Calculated properties

MnRuTa2 (space group P4/mmm, tetragonal) by r²SCAN → modulus of elasticity in shear 113 GPa, E-modulus 297 GPa, Poisson's ratio (μ) 0.31, crystal density 14.4 g/cm3, K 265 GPa, A^U 0.13
CuLuSn (space group P63/mmc, hexagonal) by r²SCAN → modulus of elasticity in shear 48.3 GPa, E-modulus 122 GPa, Poisson's ratio (μ) 0.26, crystal density 9.64 g/cm3, K 79.1 GPa, A^U 0.51